DFT results

Task: estimate the SevenNet-l3i5 (machine-learned potential) result for Sn-site As (AsSn) in Cu4ZnSn (No. 216) (1 in 4).
Answer: substitution energy 0.58 eV

Task: estimate the r²SCAN result for N-site O (ON) in CaSnN2 (No. 122) (1 in 16).
Answer: substitution energy -1.99 eV

Task: estimate the r2SCAN+rVV10 result for Au substituting for Pd (4-fold site) in Pd2Si (P31m) (1 in 18).
Answer: substitution energy 1.16 eV

Task: estimate the r²SCAN result for Zr substituting for Sb (6-fold site) in Sb4Te3 (R-3m) (1 in 16).
Answer: substitution energy -1.86 eV